[HSE] C on Si's site with added H near the interface of nitrided SiO2 on the polar faces of 4H-SiC, 3.2 Å into the 4H-SiC from interface 1, the Si face, (0001), of 4H-SiC against nitrided SiO2 (remark: one site in one model; shallow levels aren't counted; the passivant doesn't stay bonded at the defect): most stable defect charge state at the valence-band edge of 4H-SiC = 1 e, thermodynamically stable charge state with the Fermi level at the 4H-SiC CBM = -1 e